First-principles data

formula & system & functional & remark & result \\
\hline
bare Ru(0001) surface & reaction C2H3O2* → CH3* + CO2 at a full inhibitor layer of acetic acid (bound by AcOH → C2H3O2* + ½ H2; 7.6 per nm²), 1.57 nm² of surface per supercell & transition-state theory on r²SCAN+rVV10 & this method missed its lab check on layers' densities and losses; faster ways of decomposing weren't searched; other bonds change too; with estimated vibrations & lg(r$_{net}$ / s⁻¹) per site, competing pathways excluded, T = 150 °C -22.5; lg(r$_{net}$ / s⁻¹) per site, competing pathways excluded, T = 250 °C -15.7; lg(r$_{net}$ / s⁻¹) per site, competing pathways excluded, T = 350 °C -11.1; lg(r$_{net}$ / s⁻¹) per site, competing pathways excluded, T = 450 °C -7.8 \\
dissociation of adsorbed Ti(CH$_2$)(CH$_3$) to adsorbed Ti(CH$_3$) and CH$_2$ on Al$_3$Ti(110) & - & non-spin-polarized r²SCAN+rVV10//rev-vdW-DF2 & the same calculation in rev-vdW-DF2 missed its lab check; these minima needn't be the lowest & forward energy barrier measured from the nearest reactant-side minimum along the reaction path 0.547 eV; E$_{TS}$ − E(local minimum just after the TS) 0.005 eV \\
H atom in an interstitial position near the boundary between nitrided SiO$_2$ and 4H-SiC polar faces & in amorphous SiO$_2$, 1.9 Å from interface 1 (nitrided SiO$_2$ on Si-face 4H-SiC(0001)), bonded to 1 N for q = +1 and 1 Si for q = -1 & r²SCAN & one site in one model; the same calculation in HSE06 missed its lab check & position of the +1/-1 charge transition level relative to the valence-band maximum of 4H-SiC 1.83 eV \\
a Si dangling bond (backed by two O and one Si) near the interface of SiO2 on Si(111) & 1.4 Å into the amorphous SiO2 from interface 1 & HSE & one site in one model; shallow levels aren't counted & ground-state charge state in the p-type limit (E$_F$ at the Si VBM) 1 e; q at E$_F$ = E$_{CBM}$ of Si 0.00 e \\
Rh(111) surface under thermal ALD of Rh with Rh(CH$_2$CHCH$_2$)(CO)$_2$ and 1,3-cyclohexadiene supplied in turn & doses: 10 Pa for 2 s then 100 Pa for 10 s, with 5 s purges, chd: 1,3-cyclohexadiene & a mean-field microkinetic model on RPBE//rev-vdW-DF2 (worse than guessing on published processes) & this model missed its lab check; the model has no sink for the precursor's carbon, so any that stays limits growth; no growth of Rh, with solid C favoured; that may be false, as this functional puts deposition too far uphill & net GPC (Rh, 100 °C) 0.00 atoms/nm²; net GPC (Rh, 200 °C) 0.00 atoms/nm²; net GPC (Rh, 300 °C) 0.00 atoms/nm²; net GPC (Rh, 400 °C) 0.00 atoms/nm² \\
the reactant complex of the gas-phase ligand exchange MoO2Br2 + Al(C2H5)3 → MoO2(C2H5)Br + Al(C2H5)2Br & singlet & ωB97X-D3(BJ) & - & entropy relative to the separated reactants at 298 K and 1 bar -179.4 J/(mol K); r_O–Al (extra reactant–reactant bond) 2.05 Å; MBO(O–Al) for the additional bond between reactants 1 and 2 0.31; sum of Hirshfeld atomic charges Σq over the fragment from reactant 1 0.23 e \\
Ar–Te pair (neutral atoms, isolated) & lowest electronic state found, relative to the separated-atom limit & scalar-relativistic MP2 & not checked against measurements & interatomic potential at 2.6 Å 0.936 eV; interatomic potential at 2.8 Å 0.474 eV; interatomic potential at 3 Å 0.225 eV; interatomic potential at 3.25 Å 0.073 eV; interatomic potential at 3.5 Å 0.010 eV \\
a-In-Zn-O (In:Zn = 1:5) containing an H_i defect & structure 5, 150 atoms per cell & DD-PBE0 + transition-state theory with r²SCAN prefactors & a learned potential made the glass; the activation energy is too high, to judge by measurements & activation energy of the defect diffusion coefficient, charge +1, 100–400 °C 1.24 eV; lg(D$_0$ / cm² s⁻¹), charge state +1, Arrhenius fit over 100–400 °C -0.5 \\
gas-phase ion-pair formation e⁻ + EtC≡CEt → CH3CH2CCCH2⁺ + CH3⁻ + e⁻ & parent molecule: 3-hexyne & PBE0-D3(BJ)//ωB97X-D3(BJ) & not checked against measurements & minimum energy thermochemically required for the reaction at 0 K 10.97 eV \\
gaseous AlCl2(SH)⁺ & doublet, cation of: dichloro(sulfanyl)aluminium & ωB97X-D3(BJ) & - & distance from central Al to ligand Cl 2.025 Å; r(Al-S) 2.355 Å; θ_Cl-Al-Cl 143 °; minimum Cl-Al-S angle 108 °; θ$_{max}$(Cl–Al–S) 109 ° \\
amorphous InGaZnO4 with 6.9 OH per nm² & O atom (in HMgO; bonded to H and Mg, and to Zn of the surface) of the adsorbed product of the step O-Mg(C5H5)* + H2O → O-Mg(OH)* + CpH (earlier: MgCp2 binds at O-H and loses Cp as CpH), coverage 0.86 per nm² & HSE06 ΔSCF on r²SCAN+rVV10 geometries & not checked against measurements; one small patch, and a learned potential made the glass; the surface is metastable, as it has a lower form; the product may have lower forms & shift in O 1s core ionisation energy relative to oxygen attached to 2 H in H$_2$O gas -3.81 eV \\
AlMe2Cl adsorbed on amorphous Si3N4 with 4.3 F and 4.3 NH per nm² & non-dissociative adsorption, θ = 0.86 nm⁻² & r²SCAN+rVV10 & one small patch, and a learned potential made the glass; the surface is metastable, as it has a lower form & adsorption-induced deformation energy of the surface 0.34 eV; adsorbate distortion energy 0.32 eV; ΔE$_{int}$ of the deformed adsorbate and slab -1.98 eV; nonlocal vdW term of the adsorption energy -0.32 eV \\
ZnO (zinc oxide) & copper at the zinc position paired with an oxygen-site vacancy, most stable geometry for each charge state & HSE & not checked against measurements & charge-state +1 relaxation volume, Fermi level pinned to the valence band edge 11.4 Å3; relaxation volume in charge state +1 with the Fermi level at the conduction band minimum 13.9 Å3; strain derivative of the defect formation energy, dE_f/dε, for biaxial tension in the (001) plane, q = +1, E$_F$ at the VBM -147 meV/%; minimum ∂E$_{form}$/∂ε over orientations, uniaxial tension along [100] with lateral relaxation, charge state +1, Fermi level at E$_v$ -54 meV/%; max. dE_f/dε over orientations (uniaxial stress ∥ [100], tensile ε > 0, q = +1, E$_F$ = E$_{VBM}$) -35 meV/% \\
breaking of the Si-Ge bond in a cluster model of SiGe, Si(GeH$_3$)(OH)$_2$-GeH$_3$, on reaction with F⁻ in the aqueous phase & plus 3 explicit H2O, etchant conc. 1 M, proceeding associatively & DLPNO-CCSD(T)/CBS//B3LYP-D4 plus ωB97M-V/SMD solvation & this method missed its lab check & G$_{rel}$ of the reactant complex (RC) at 25 °C, with the infinitely separated reactants set to zero 20.9 kJ mol⁻¹; G(TS1) − G(separated reactants) for Si–F formation at 25 °C 49.8 kJ mol⁻¹; Gibbs free energy of the first intermediate (adduct) relative to the separated reactants at 25 °C 23.2 kJ mol⁻¹; Gibbs energy at 25 °C of the second transition state, where the silicon–germanium bond breaks, referenced to infinitely separated reactants 27.6 kJ mol⁻¹; Gibbs free energy of the second intermediate (bond cleaved, new group on the central atom) relative to the separated reactants at 25 °C 8.2 kJ mol⁻¹; free energy of the H-transfer transition state TS3 relative to the isolated reactants at 25 °C 18.0 kJ mol⁻¹ \\
Se_In point defect in suspended monolayer InSe & - & r²SCAN+rVV10 with spin–orbit coupling & such values missed their lab check & acceptor ionization energy (0/-) 0.94 eV; (0/-) level's depth below the conduction band minimum 1.10 eV; ε(0/-1) − E$_{vac}$ -5.30 eV; (-/2-) level relative to the valence band maximum 2.49 eV; (-/2-) level's depth below the conduction band minimum -0.44 eV; ε(-1/-2) − E$_{vac}$ -3.75 eV \\
an intermediate of the gas-phase ligand exchange Al(N(CH3)2)3 + BH3 → AlH(N(CH3)2)2 + BH2N(CH3)2 & singlet, with both the old and the new bonds & ωB97X-D3(BJ) & - & B–N separation for the bond created by the reaction 1.61 Å; Mayer bond order (MBO) of the B–N bond created during the reaction 0.65 \\
Rh(C$_2$H$_5$)F$_2$* on Al/Rh-terminated RhAl(110) & - & optB88-vdW//rev-vdW-DF2 & the same calculation in rev-vdW-DF2 missed its lab check & formation energy ΔE$_f$ with respect to solid rhodium and gaseous CH$_4$, HF and H$_2$ 0.28 eV \\
non-crystalline In–Ga–Zn oxide with [In]:[Ga]:[Zn] = 1:1:2 & O atom (neighbours Ga at 1.80 Å (which has 4 O), Zn at 1.96 Å (4 O), Zn at 1.96 Å (4 O)), no defects, quench #2, broadening = 1 eV, energy calibrated to expt. ZnO peak & r²SCAN with half a core hole & such values missed their lab check; a learned potential made the glass & O K-edge absorption onset at a cross section of 0.25 Mb 532.13 eV; E$_{centroid}$ (O K-edge XAS, 528–548 eV) 538.89 eV; O K-edge NEXAFS peak position (1st of 3) 537.2 eV; position of the 2nd of 3 oxygen K-edge absorption peaks 540.7 eV; O K-edge XANES peak position (peak 3 of 3) 542.7 eV \\
AlN with an amorphous structure & reaction Al-N + H2O → Al-OH + H-N of one molecule with one Al-N bond, one reaction site selected for a low transition state, bond length 2.04 Å, 4 N on the attacked Al, 4 Al on the leaving N, angles to that bond at N of 87°, 114° and 116° & r²SCAN on r²SCAN+rVV10 geometries & barely checked against measurements; a learned potential made the glass; probably about 0.2 eV too low, to judge by coupled cluster on molecules; the search is unsure in glasses with a metal & TS energy (relative to the isolated molecule and bare glass) 0.44 eV; activation energy relative to the molecule's lowest-energy state next to the bond 0.14 eV \\
w-Al$_{0.75}$Sc$_{0.25}$N with 6.25% Zr and 2.08% compensating vacancies on the cation sublattice & (0001) growth plane, 0% biaxial strain, disorder represented by a single quasi-random Al$_{32}$Sc$_{12}$Zr$_3$N$_{48}$ supercell & r²SCAN+rVV10 & - & cell volume per cation 22.92 Å3; ratio of the c to the a lattice parameter 1.506; mean wurtzite internal parameter u 0.4037; mean biaxial stress (tension positive) 0.0 GPa \\
Bi_Cl point defect in suspended monolayer BiOCl & - & r²SCAN+rVV10 & such values missed their lab check & (2+/+) level relative to the valence band maximum 1.32 eV; (2+/+) level's depth below the conduction band minimum 1.87 eV; ε(+2/+1) − E$_{vac}$ -6.39 eV; (+/0) level relative to the valence band maximum 1.88 eV; donor ionization energy (+/0) 1.31 eV; ε(+1/0) − E$_{vac}$ -5.83 eV \\
the aqueous reaction Si(CH3)3(NHSi(OH)3) + HF → Si(CH3)3(NH2) + SiF(OH)3 & undissociated molecules at 1 mol/L in pure water, no explicit solvent & DLPNO-CCSD(T)/CBS//B3LYP-D4 plus ωB97M-V/SMD solvation & checked against only a few measurements; the continuum hydrates HF too weakly & ΔG$_{rxn}$ at 25 °C -70.8 kJ mol⁻¹ \\
an isolated pair of neutral Ge and Ir atoms & lowest electronic state found & scalar-relativistic r²SCAN & - & highest occupied molecular orbital energy at a separation of 0.35 Å -3.45 eV; highest occupied molecular orbital energy at a separation of 0.4 Å -3.80 eV; highest occupied molecular orbital energy at a separation of 0.45 Å -3.91 eV; highest occupied molecular orbital energy at a separation of 0.5 Å -3.32 eV; highest occupied molecular orbital energy at a separation of 0.6 Å -3.00 eV; highest occupied molecular orbital energy at a separation of 0.7 Å -3.28 eV \\
Al(CH$_3$)$_2$Cl + H → Al(CH$_2$)(CH$_3$)Cl + H$_2$ abstraction transition state in the gas phase & reaction path with spin multiplicity 2 & ωB97X-D3(BJ) & - & d(C–H) of the breaking bond 1.34 Å; Mayer bond order of the scissile carbon–hydrogen bond 0.48; forming H–H bond length 0.96 Å; Mayer bond index of the incipient H–H bond 0.47 \\